Simulation summary

Compound & Symmetry & System & Functional & Remark & Result \\
\hline
GeRh(001) surface & Pnma & 13.0 Å slab & PW91 & - & electronic density of states near the Fermi level (within about 0.2 eV) 0.483 states/eV per atom \\
SSeZr & P6$_{3}$mc & - & PBE & doubtful: it includes the strain energy of another functional's geometry & heat of formation -1.27 eV/atom \\